First-principles data

Li2PbZnO4 in No. 10 was studied in r2SCAN shifted to the HSE06 gap, where its refractive index at 589 nm at 38° to the c axis equals 2.05, its refractive index n along [010] at λ = 589 nm equals 2.08 and its refractive index for 589 nm light polarised at an angle of 19° to the a-axis equals 2.16.
Within r2SCAN shifted to the HSE06 gap, Lu2MoO6 in No. 121 is found to have an ordinary index n_o at 589 nm (E ⊥ c) of 2.08 and a refractive index along the c axis at 589 nm of 2.12.
Within r2SCAN+U+rVV10 shifted to the HSE06 gap, K2Fe2Cl7 in No. 12 is found to have a refractive index for 589 nm light polarised at an angle of 9° to the a-axis of 0.00, a refractive index n along [010] at λ = 589 nm of 1.72 and a refractive index n for 589 nm light polarised almost normal to the a–b plane of 1.73.
C12H15NO4S in No. 2 was studied in r2SCAN+rVV10 shifted to the HSE06 gap, where its refractive index at 589 nm at 22° to the c axis equals 1.58, its refractive index for 589 nm light polarised at an angle of 27° to the a-axis equals 1.72 and its principal refractive index at 589 nm (48° from b) equals 1.82.
Within r2SCAN shifted to the HSE06 gap, Mg2(PO4)Cl in No. 33 is found to have an index of refraction for a-polarized light (589 nm) of 1.64, a refractive index n along [010] at λ = 589 nm of 1.65 and a refractive index along the c axis at 589 nm of 1.65.
PdIr2O6 in P321 was studied in r2SCAN shifted to the HSE06 gap, where its ordinary index n_o at 589 nm (E ⊥ c) equals 3.90 and its refractive index along the c axis at 589 nm equals 3.63.
Within r2SCAN+U shifted to the HSE06 gap, BaTi8O16 in No. 2 is found to have a refractive index for 589 nm light polarised at an angle of 15° to the a-axis of 1.84, a refractive index at 589 nm at 25° to the c axis of 2.06 and a principal refractive index at 589 nm (5° from b) of 2.20.
Within r2SCAN shifted to the HSE06 gap, Pb2ZrF8 in No. 62 is found to have an index of refraction for a-polarized light (589 nm) of 1.77, a refractive index n along [010] at λ = 589 nm of 1.79 and a refractive index along the c axis at 589 nm of 1.79.
Within r2SCAN+rVV10 shifted to the HSE06 gap, KMnAuS2 in Cmme is found to have an index of refraction for a-polarized light (589 nm) of 2.90, a refractive index n along [010] at λ = 589 nm of 2.46 and a refractive index along the c axis at 589 nm of 2.66.
Within r2SCAN+rVV10 shifted to the HSE06 gap, Sr2GeSe2S2 in No. 11 is found to have a refractive index n along [010] at λ = 589 nm of 2.37, a refractive index along a* (λ = 589 nm) of 2.40 and a refractive index along the c axis at 589 nm of 2.51.
Cs2CuBrCl6 in No. 139 was studied in r2SCAN+rVV10 shifted to the HSE06 gap, where its ordinary index n_o at 589 nm (E ⊥ c) equals 0.83 and its refractive index along the c axis at 589 nm equals 2.42.
RbIn2AcCl6 in No. 146 was studied in r2SCAN+rVV10 shifted to the HSE06 gap, where its ordinary index n_o at 589 nm (E ⊥ c) equals 1.94 and its refractive index along the c axis at 589 nm equals 1.95.
CaPb2SnCl8 in No. 10 was studied in r2SCAN shifted to the HSE06 gap + spin-orbit coupling, where its refractive index at 589 nm at 24° to the c axis equals 2.07, its refractive index for 589 nm light polarised at an angle of 23° to the a-axis equals 2.09 and its refractive index n along [010] at λ = 589 nm equals 2.11.
Within r2SCAN shifted to the HSE06 gap, K3VO3Se in No. 11 is found to have a refractive index at 589 nm at 46° to the c axis of 1.84, a refractive index n along [010] at λ = 589 nm of 1.85 and a refractive index for 589 nm light polarised at an angle of 31° to the a-axis of 2.00.
Li3CmI6 in No. 5 was studied in r2SCAN+rVV10 shifted to the HSE06 gap, where its refractive index n for 589 nm light polarised almost normal to the a–b plane equals 2.05, its refractive index for 589 nm light polarised at an angle of 5° to the a-axis equals 2.07 and its refractive index n along [010] at λ = 589 nm equals 2.07.
Within r2SCAN+U shifted to the HSE06 gap, CaTi4O8 in C2/m is found to have a refractive index for 589 nm light polarised at an angle of 22° to the a-axis of 2.18, a refractive index at 589 nm at 53° to the c axis of 1.95 and a refractive index n along [010] at λ = 589 nm of 2.40.
Rb2CaTa2O7 in No. 139 was studied in r2SCAN shifted to the HSE06 gap, where its ordinary index n_o at 589 nm (E ⊥ c) equals 1.96 and its refractive index along the c axis at 589 nm equals 2.02.
Within r2SCAN+rVV10 shifted to the HSE06 gap, ordered Mg0.75Zn0.25Br2 in No. 166 is found to have an ordinary index n_o at 589 nm (E ⊥ c) of 1.92 and a refractive index along the c axis at 589 nm of 1.89.
Ca5O4(OH)2 in No. 164 was studied in r2SCAN+rVV10 shifted to the HSE06 gap, where its ordinary index n_o at 589 nm (E ⊥ c) equals 1.78 and its refractive index along the c axis at 589 nm equals 1.77.
LiBaScF6 in No. 163 was studied in r2SCAN shifted to the HSE06 gap, where its ordinary index n_o at 589 nm (E ⊥ c) equals 1.46 and its refractive index along the c axis at 589 nm equals 1.47.
RbLaTa2O7 in P4/mmm was studied in r2SCAN shifted to the HSE06 gap, where its ordinary index n_o at 589 nm (E ⊥ c) equals 1.96 and its refractive index along the c axis at 589 nm equals 2.01.
BaPb(SO4)2 in Pmc21 was studied in r2SCAN shifted to the HSE06 gap + spin-orbit coupling, where its index of refraction for a-polarized light (589 nm) equals 1.81, its refractive index n along [010] at λ = 589 nm equals 1.82 and its refractive index along the c axis at 589 nm equals 1.83.
Zr2NiPtSn2 in No. 6 was studied in r2SCAN shifted to the HSE06 gap, where its refractive index n for 589 nm light polarised almost normal to the a–b plane equals 5.02, its refractive index for 589 nm light polarised at an angle of 5° to the a-axis equals 5.11 and its refractive index n along [010] at λ = 589 nm equals 5.15.
Within r2SCAN+rVV10 shifted to the HSE06 gap, C9H14N4NiS4 in No. 2 is found to have a refractive index for 589 nm light polarised at an angle of 25° to the a-axis of 1.66, a refractive index at 589 nm at 39° to the c axis of 2.12 and an index of refraction at 589 nm for light polarized almost perpendicular to the ac-plane of 2.21.
K3LiNp2Te6 in C2/m was studied in r2SCAN+rVV10 shifted to the HSE06 gap, where its refractive index n for 589 nm light polarised almost normal to the a–b plane equals 2.67, its principal refractive index at 589 nm (28° from b) equals 3.14 and its refractive index for 589 nm light polarised at an angle of 28° to the a-axis equals 3.24.
Within r2SCAN+rVV10 shifted to the HSE06 gap, Cs2Li2NpS4 in No. 12 is found to have a refractive index along the c axis at 589 nm of 2.11, an index of refraction at 589 nm for light polarized almost perpendicular to the ac-plane of 2.22 and a refractive index (589 nm, nearly ⊥ bc plane) of 2.24.
Within r2SCAN shifted to the HSE06 gap, HgNpGe2O8 in C2/m is found to have a refractive index n along [010] at λ = 589 nm of 1.97, a refractive index at 589 nm at 8° to the c axis of 1.98 and a refractive index (589 nm, nearly ⊥ bc plane) of 2.05.
CsNpCl6 in No. 166 was studied in r2SCAN+rVV10 shifted to the HSE06 gap, where its ordinary index n_o at 589 nm (E ⊥ c) equals 1.89 and its refractive index along the c axis at 589 nm equals 1.92.
Within r2SCAN shifted to the HSE06 gap, TlCuPu2S4 in No. 63 is found to have an index of refraction for a-polarized light (589 nm) of 3.11, a refractive index n along [010] at λ = 589 nm of 2.68 and a refractive index along the c axis at 589 nm of 2.96.
Within r2SCAN+U shifted to the HSE06 gap, Y2Co2O7 in R-3 is found to have an ordinary index n_o at 589 nm (E ⊥ c) of 3.46 and a refractive index along the c axis at 589 nm of 3.49.
weberite-type Na2Te2O7 was studied in r2SCAN shifted to the HSE06 gap, where its index of refraction for a-polarized light (589 nm) equals 1.88, its refractive index n along [010] at λ = 589 nm equals 1.87 and its refractive index along the c axis at 589 nm equals 1.93.
Within r2SCAN+rVV10 shifted to the HSE06 gap, Rb2NiCrS4 in Fddd is found to have an index of refraction for a-polarized light (589 nm) of 3.80, a refractive index n along [010] at λ = 589 nm of 2.28 and a refractive index along the c axis at 589 nm of 2.33.